fluorite IrO2 in Fm-3m / DFT-r2SCAN (remark: doubtful) / density: 12.45 g cm⁻³; vs expt.: IrO2 (tetragonal, P42/mnm): density 11.7 g/cm³ (298 K)
NbSTe in R3m, No. 160 / PBE+D3(BJ) / density: 6.343 g cm⁻³ / mean distance to the closest neighbouring atom: 2.576 Å / cell parameter a: 3.456 Å / cell length c: 19.17 Å / mean bond length between the Nb site and its 3 nearest neighbours: 2.463 Å
RbNaBeF<sub>4</sub> in P6<sub>3</sub>, No. 173 / DFT-r2SCAN / density: 2.832 g cm⁻³ / mean distance to the closest neighbouring atom: 1.828 Å / cell parameter a: 5.381 Å / cell length c: 9.048 Å / mean bond length between the Rb site and its 9 nearest neighbours: 2.976 Å
ordered In<sub>0.75</sub>Ga<sub>0.25</sub>Te in P3m1, No. 156 / PBE+D3(BJ) / density: 5.648 g cm⁻³ / mean distance to the closest neighbouring atom: 2.761 Å / cell parameter a: 4.250 Å / cell length c: 17.38 Å / mean bond length between the Te site and its 3 nearest neighbours: 2.818 Å
AgHg<sub>2</sub>InSe<sub>4</sub> in Cm, No. 8 / DFT-PBE / density: 6.527 g cm⁻³ / mean distance to the closest neighbouring atom: 2.648 Å / cell parameter a: 14.54 Å / b-axis length: 4.376 Å / cell length c: 7.621 Å / conventional-cell β: 99.49 °
YScGa<sub>2</sub>N<sub>4</sub> in P4/mmm, No. 123 / DFT-PBEsol / density: 5.953 g cm⁻³ / mean distance to the closest neighbouring atom: 2.177 Å / cell parameter a: 3.198 Å / cell length c: 8.983 Å / mean bond length between the Ga site and its 6 nearest neighbours: 2.256 Å
Lu-123 (LuBa<sub>2</sub>Cu<sub>3</sub>O<sub>7</sub>) / DFT-PBEsol / density: 7.486 g cm⁻³ / mean distance to the closest neighbouring atom: 2.063 Å / cell parameter a: 3.770 Å / b-axis length: 3.856 Å / cell length c: 11.48 Å / mean bond length between the Lu site and its 8 nearest neighbours: 2.350 Å; vs expt.: LuBa2Cu3O7 (Pmmm): c = 11.67 Å (epitaxial (001) MOCVD film on LaAlO3, oxygen annealed, XRD, on the paper's own axes)
HgBe2SeTe2 in Imm2 / DFT-PBEsol / density: 6.367 g cm⁻³ / mean distance to the closest neighbouring atom: 2.425 Å / cell parameter a: 4.014 Å / b-axis length: 4.059 Å / cell length c: 17.70 Å / mean bond length between the Be site and its 4 nearest neighbours: 2.407 Å
ordered Ga<sub>1.5</sub>Al<sub>0.5</sub>O<sub>3</sub> in R32, No. 155, R32 order with 38% unlike pairs / DFT-PBE / density: 5.651 g cm⁻³ / mean distance to the closest neighbouring atom: 1.924 Å / cell parameter a: 5.002 Å / cell length c: 27.03 Å
CuTaSe<sub>3</sub> in Amm2, No. 38 / DFT-PBEsol / density: 8.013 g cm⁻³ / mean distance to the closest neighbouring atom: 2.460 Å / cell parameter a: 3.921 Å / b-axis length: 8.129 Å / cell length c: 6.260 Å / mean radius of the first coordination shell around the selenium site: 2.867 Å
GaAlN2 in R3m / DFT (LDA) / density: 4.842 g cm⁻³ / mean distance to the closest neighbouring atom: 1.893 Å / cell parameter a: 3.116 Å / cell length c: 15.26 Å / mean bond length between the Ga site and its 4 nearest neighbours: 1.926 Å
Bi2TiAlO6 in P4/mmm / DFT-PBE / density: 8.296 g cm⁻³ / mean distance to the closest neighbouring atom: 2.074 Å / cell parameter a: 3.895 Å / cell length c: 7.768 Å / mean bond length between the Bi site and its 12 nearest neighbours: 2.753 Å